{"compound": "HfS2", "system": "two-dimensional (2D) nanosheet", "method": "DFT-LDA", "average in-plane Young's modulus of the sheet [N/m]": 83.72}
{"compound": "ZnI2", "system": "two-dimensional (2D) nanosheet", "method": "r2SCAN meta-GGA", "average in-plane Young's modulus of the sheet [N/m]": 25.00}
{"compound": "NbSeTe", "system": "sheet", "method": "PET-OMat-S (machine-learned potential)", "average in-plane Young's modulus of the sheet [N/m]": 39.65}
{"compound": "BiOF", "system": "two-dimensional (2D) nanosheet", "method": "r2SCAN meta-GGA", "average in-plane Young's modulus of the sheet [N/m]": 104.8}